{"compound": "triclinic LaMg5Sb9Se9S11", "space_group": "No. 1", "method": "r2SCAN meta-GGA", "bulk modulus [GPa]": 22}
{"compound": "L12 Ni3Ge", "space_group": "Pm-3m", "method": "r2SCAN meta-GGA", "bulk modulus [GPa]": 215}
{"compound": "La4Hf3O12", "space_group": "R-3", "method": "r2SCAN meta-GGA", "bulk modulus [GPa]": 153}
{"compound": "(110) orthorhombic CaTm5MgS8 surface", "space_group": "No. 71", "method": "r2SCAN meta-GGA", "surface energy [J/m²]": 0.65}
{"compound": "cubic Sc3CdN", "space_group": "No. 221", "method": "r2SCAN meta-GGA", "density [g/cm³]": 4.91, "cohesive energy [eV/atom]": 4.71, "states at Fermi level [per eV per atom]": 0.155}
{"compound": "trigonal NaBi3Ge2As6O24", "space_group": "No. 147", "method": "HSE06 hybrid DFT", "formation energy [eV per atom]": -1.38}
{"compound": "(101) tetragonal NaLiInBi surface", "space_group": "No. 129", "method": "r2SCAN meta-GGA", "ionization energy [eV]": 3.56}
{"compound": "tetragonal MgAl2SnP4", "space_group": "No. 82", "method": "DD-RSH-CAM with spin-orbit coupling", "calculated band gap [eV]": 2.34}